the gas-phase reaction Cu(hfac)(CNMe) → Cu(hfac) + CNMe (CNMe: methyl isocyanide, hfac: hexafluoroacetylacetonato) was studied in ωB97M-V//PBE0-D3(BJ) (remark: this method missed its lab check), where its ΔG (700 K, 1 bar) equals 72 kJ/mol. Within r²SCAN, a N substitutional on O adjacent to a Ti substitutional on Hf in HfZrO4 (Pc, no. 7) (polar orthorhombic, layer-by-layer Hf/Zr ordering on (001), defect charge +1, O site (nearest neighbors: 2 Hf at 2.04–2.14 Å, 1 Zr at 2.17 Å)) (remark: such values missed their lab check, which had only other elements) is found to have an initial-state Zr 3d core-level binding energy shift relative to the pristine crystal for an atom 2.8 Å from the defect center of 0.12 eV, an initial-state Hf 4f core-level binding energy shift relative to the pristine crystal for an atom 3.0 Å from the defect center of 0.03 eV and an initial-state Zr 3d core-level binding energy shift relative to the pristine crystal for an atom 3.4 Å from the defect center of 0.11 eV. Within rev-vdW-DF2//r2SCAN+rVV10, the reaction H2 → H* + H* (dissociative adsorption) on bare RuO2(110) (1.18 nm² cell) (remark: not checked against measurements; its electronic state is in doubt; r2SCAN+rVV10's magnetism here may be an artefact) is found to have an adsorption energy of the reactant before it reacts (negative values mean binding) of -0.50 eV, an E(product) − E(separated reactants) of -0.95 eV and a reaction energy at the most stable site found, from separated reactants to product of -1.87 eV. A Sn substitutional on Hf adjacent to an Y substitutional on Hf in monoclinic HfO2 (P2_1/c, no. 14) (charge +1, spin 1, about C1 symmetry, nucleus: Sn with 6 O at 2.00 to 2.13 Å, part of the defect, 4.52 Å from the atom with the most spin) was studied in HSE (remark: the isotropic part lacks core polarization), where its a_iso(¹¹⁹Sn) equals 51.3 MHz and its anisotropic part (A∥ − a)/2 of the ¹¹⁹Sn hyperfine interaction equals 3.02 MHz. Within r²SCAN, S trapped at a vacancy of Si in Ni3Si (Pm-3m) (S next to 12 Ni, including the vacancy's formation, S taken from H2S with release of H2, removed Si referred to the pure element) (remark: not checked against measurements) is found to have a solution energy without ZPE correction of 2.68 eV and an E_sol (with ZPE) of 2.56 eV. Within harmonic transition-state theory on optB88-vdW//rev-vdW-DF2, cleavage of Ta(CH3)3Cl2* into Ta(CH3)3Cl* + Cl* on a TaSi2(10-12) slab terminated by Si and pre-covered by 6.5 CH3 per nm² (1.53 nm² surface supercell) (remark: the same calculation in rev-vdW-DF2 missed its lab check on clean surfaces' barriers; the surface itself rearranges; the saddle has no imaginary mode on a rigid slab; the layer rearranges into a higher form than its reference, and a lower one may exist; may be too fast, as any rise to the separated fragments isn't counted) is found to have a log10 of the rate constant of the forward reaction in s⁻¹ at 200 °C of -13.3, a log10 of the rate constant of the forward reaction in s⁻¹ at 300 °C of -9.6 and a log10 of the rate constant of the forward reaction in s⁻¹ at 400 °C of -7.1. Within HSE, V_O + H near the interface of a-La2O3 on a-SiO2 (within non-crystalline SiO2, 6.0 Å from interface no. 1) (remark: one site in one model; the passivant doesn't stay bonded at the defect; includes a wider rearrangement of the stack; its depth differs with its charge; not checked against measurements) is found to have an E_b (positive if bound) vs. interstitial H 3.5 Å into amorphous SiO2, E_F at the valence band maximum of amorphous La2O3 of 2.02 eV. Within r²SCAN, an O atom (bonded to 2 Ga and 1 Zn; 2.80 Å from the defect) at interstitial H (charge -1; as a hydroxyl; nearest metals Zn at 2.4 Å, Ga at 2.5 Å, Ga at 2.6 Å, Zn at 2.7 Å and Ga at 3.0 Å) in gallium zinc oxide (amorphous, 1 Ga per 1 Zn) (remark: such values missed their lab check; a learned potential made the glass; metals trap two of the electrons; includes a lasting rearrangement of the glass) is found to have a ¹⁷O QCC (C_Q) of -4.97 MHz and a η (EFG) of 0.28. Within dielectric-dependent r2SCAN hybrid on r2SCAN geometries, Fe on Ge's site at the 30° Shockley partial in Ge (Fd-3m) (Burgers vector 1/6⟨112⟩, line along ⟨110⟩, glide plane (111), core structure: glide set, with its core atoms paired along the line, one defect per 16.1 Å of line) (remark: the same calculation in r2SCAN missed its lab check in Si; an electronic state is unsure) is found to have a defect–dislocation interaction energy at defect charge q = -1, with attraction counted as positive of 0.62 eV. Within harmonic transition-state theory on r2SCAN+rVV10//rev-vdW-DF2, the surface reaction Si2Cl6* → SiCl2SiCl3* + Cl* over PtSi(011), Si-terminated, axes b < a < c, with a preadsorbed F density of 5.1 per nm² (1.58 nm² surface supercell) (remark: the same calculation in rev-vdW-DF2 missed its lab check on clean surfaces' barriers; the layer rearranges into a higher form than its reference, and a lower one may exist; may be too fast, as any rise to the separated fragments isn't counted) is found to have a log10 of the rate constant of the forward reaction in s⁻¹ at 200 °C of -20.0, a log10 of the rate constant of the forward reaction in s⁻¹ at 300 °C of -14.4, a log10 of the rate constant of the forward reaction in s⁻¹ at 400 °C of -10.5 and a log10 of the probability of reaction per impinging gas molecule at 300 °C, provided the layer does not block it of -27.2. gaseous SiF2(OH)2 was studied in ωB97X-D3(BJ), where its permanent dipole moment equals 2.41 D. Within r2SCAN on r2SCAN+rVV10 geometries, an (010)-oriented 180° domain boundary in polar orthorhombic Hf0.500Zr0.500O2, space group Pca2_1 (tetragonal pattern flipped at the wall, polar layers unshifted, local structure as in the Pbca phase, one random solid-solution snapshot, N = 168 sites) (remark: not checked against measurements) is found to have a DW energy of -20 mJ/m².